Computed values

WMo3Te2Se2S4 (P3m1)
functional: r²SCAN+rVV10
states at Fermi level with spin-orbit coupling: 0.06 per eV per atom

Hf2ZrTiN (P4/mmm)
functional: r²SCAN
states at Fermi level with spin-orbit coupling: 0.96 per eV per atom
cohesive energy with spin-orbit coupling: 6.17 eV/atom